Calculated properties

formula, case, method, remark, energy change on moving the solute from its most stable bulk Al site to the most stable segregation site (negative if bound) [eV]
"F in the Σ = 5 (310) symmetric tilt boundary of fcc Al, tilt axis [001]", 0.99 solute atoms/nm², r²SCAN, this method missed its lab check, -0.71